| compound | symmetry | case | method | remark | low-frequency dielectric constant | experimental value |
|---|---|---|---|---|---|---|
| AlInPAs | No. 156 | +0.5% isotropic strain within the (0001) plane | PBEsol | doubtful | 12.6 | - |
| AlScN$_2$ | No. 156 | - | PBE | - | 11.9 | - |
| tetragonal lead titanium oxide | - | uniaxial [001] strain of +1.6%, laterally clamped | PBE | - | 31.1 | unstrained PbTiO3 (P4mm): static permittivity 190 (ceramic, bulk) |
| zinc-blende magnesium monosulfide | - | - | LDA | - | 6.6 | MgS (rock salt, Fm-3m): static permittivity 11 |
| zirconium(IV) molybdate | No. 164 | -1.5% isotropic strain within the (0001) plane | PBE+D3(BJ) | - | 11.5 | - |
| vacancy-ordered double perovskite caesium hexachloroplatinate | - | -0.5% [111] uniaxial strain | PBEsol | - | 5.6 | - |
| ZrSiC$_2$ | No. 160 | - | r2SCAN | - | 18.3 | - |
| GeSi$_5$N$_8$ | No. 166 | - | PBEsol | - | 13.3 | - |
| HfSi$_7$C$_8$ | No. 6 | - | PBEsol | - | 12.6 | - |
| HgCd$_2$F$_6$ | No. 164 | - | PBEsol | - | 9.5 | - |
| AlIn$_2$P$_2$As | No. 156 | at a pressure of 2 GPa | PBE | doubtful | 13.2 | - |
| YLuO3 | P3m1 | - | PBEsol | - | 19.0 | - |
| lanthanum(III) oxide | No. 191 | initial space group P$\bar{6}$2m | PBE | - | 22.5 | La2O3 (hexagonal, P-3m1): static permittivity 30 |
| Li$_2$SeO$_3$ | No. 9 | - | LDA | - | 7.7 | - |
| cotunnite-type lead difluoride | - | - | PBEsol | doubtful | 33.8 | PbF2 (phase not stated): static permittivity 26.3 (298 K) |
| TaK$_3$O$_8$ | No. 121 | +0.75% isotropic strain within the (001) plane | r2SCAN+D3(BJ)-ATM | - | 9.5 | - |